DFT results

ZrAgGa2 [P4/mmm] / r2SCAN+SOC (remark: doubtful) / mean Fermi velocity 6.793 10⁵ m/s
Sc2TeS [R3m], -2% biaxial strain in the (11-20) plane / PBEsol / mean Fermi velocity 2.831 10⁵ m/s / energy relative to the unstrained cell 9.584 meV/atom / mean in-plane stress, positive in tension -3.851 GPa
tetragonal Ta2NbIn [P4/mmm] / LDA (remark: doubtful) / mean Fermi velocity 3.386 10⁵ m/s
trigonal AuAs [P-3m1] / SCAN (remark: doubtful) / mean Fermi velocity 8.412 10⁵ m/s
cubic SnAgGe [F-43m], on the lattice of SnPtGe / r2SCAN+rVV10 (remark: doubtful) / mean Fermi velocity 9.806 10⁵ m/s
trigonal Ba2MgAu [P3m1] / HSE06 (remark: doubtful) / mean Fermi velocity 2.940 10⁵ m/s
cubic Nb2CrMn [Fm-3m], on the lattice of Nb2CrRu / r2SCAN-L (remark: doubtful) / mean Fermi velocity 4.442 10⁵ m/s
tetragonal Ba2CaAl [P4/mmm], on the lattice of Sr2CaAl / PBEsol+SOC (remark: doubtful) / mean Fermi velocity 2.834 10⁵ m/s
L10 NiFe, -1.5% uniaxial strain along [100] / LDA (remark: doubtful) / mean Fermi velocity 3.478 10⁵ m/s
monoclinic ZnSbAs2 [Cm] / HISS (remark: doubtful) / mean Fermi velocity 9.146 10⁵ m/s
cubic ZrAuCuAl [F-43m], on the lattice of ZrNiCuAl / SOGGA11 (remark: doubtful) / mean Fermi velocity 6.312 10⁵ m/s
LuCoC2 [Amm2], +0.75% shear strain between [001] and [010] / r2SCAN+SOC (remark: doubtful) / mean Fermi velocity 2.516 10⁵ m/s
Nb2MnRu [Fm-3m] / WC / mean Fermi velocity 2.985 10⁵ m/s
tetragonal Ca2CuIn [P4/mmm], on the lattice of Ca2AgIn / HSE06 (remark: doubtful) / mean Fermi velocity 4.846 10⁵ m/s
tetragonal MoNi2Al [P4/mmm] / HSE06 (remark: doubtful) / mean Fermi velocity 5.108 10⁵ m/s
tetragonal AuPd2Zn [P4/mmm] / r2SCAN (remark: doubtful) / mean Fermi velocity 6.133 10⁵ m/s
rhombohedral Y2InS [R-3m], on the lattice of Sc2InS / LDA (VWN) (remark: doubtful) / mean Fermi velocity 4.265 10⁵ m/s
hcp cobalt [P6_3/mmc] / PBEsol (remark: doubtful) / mean Fermi velocity 3.469 10⁵ m/s
tetragonal ZrS (zirconium monosulfide) [P4/nmm] / LDA (remark: doubtful) / mean Fermi velocity 5.273 10⁵ m/s
tetragonal Mg2LiNi [P4/mmm] / WC (remark: doubtful) / mean Fermi velocity 4.904 10⁵ m/s
Ba2LiCu [P4/mmm] / rev-vdW-DF2 (remark: doubtful) / mean Fermi velocity 3.216 10⁵ m/s
tetragonal SrZrPd2 [P4/mmm], -1.5% biaxial strain in the (001) plane, other dimensions held / MN12-SX (remark: doubtful) / mean Fermi velocity 5.114 10⁵ m/s
tetragonal Ta2AgAl [I4/mmm] / SCAN (remark: doubtful) / mean Fermi velocity 4.704 10⁵ m/s
ZrPd2Mg [Fm-3m] / PBEsol (remark: doubtful) / mean Fermi velocity 5.491 10⁵ m/s